Computed values

Task: estimate the GFN1-xTB (tight binding) result for B8P3As4Sb (space group Pm).
Answer: volume 13 Å³/atom